DFT results

Q: What does PBEsol+DMFT give for Hf2TaVS4Se4 [C2/m, No. 12]?
A: The largest long-lived d-shell local moment in the paramagnetic state is 1.961 μ_B, the max. d-shell μ_inst is 2.385 μ_B and the QP mass enhancement is 3.536.

Task: estimate the r²SCAN result for BeAu2 [I4/mmm].
Answer: basal-plane ρλ 8.745 10⁻¹⁶ Ω m² and out-of-plane (c-axis) ρλ product 8.729 10⁻¹⁶ Ω m²